At the DFT-r2SCAN level, trigonal Zr5Sn4N3 (#164) shows a volume of 18 Å³ per atom.

According to BEEF-vdW, Ca3Pd15Bi2 (P63/mmc) has a volume of 18 Å³ per atom.